Calculated properties

bare (100)-oriented silicon surface with asymmetric dimers in a primitive (2×2) pattern, Ta atom (in C12H29N3Ta; bonded to 3 N, and to Si of the surface) of reacted Ta(NtBu)(NEt2)3 (split into C12H29N3Ta (on Si) and C4H10N (on Si)), coverage = 0.42/nm2 | r²SCAN+rVV10 (remark: other products may be lower) | shortest Ta–N bond length 1.93 Å | longest Ta-N bond distance 1.97 Å | Ta–Si bond length to the surface 2.53 Å | height z (z = 0 at the top heavy atom of the adsorbate-free surface) 2.0 Å
adsorbate-free cubic-phase TaN(100) with structural distortion, surface Ta atom (bonded to 5 N, and to Cl of the adsorbate; 0.7 Å below the adsorbate-free surface's top heavy atom; one of 2 alike) beside intact adsorbed MoOCl4, coverage = 0.65/nm2 | r²SCAN+rVV10 (remark: the thin slab distorts; the surface is metastable, as it has a lower form; partly dissociated, with a bond stretched by over 18%; at best metastable, as a reacted form is lower) | shortest Ta–N bond length 2.12 Å | longest Ta-N bond distance 2.27 Å | interatomic distance of the Ta-Cl bond (substrate to adsorbate) 2.45 Å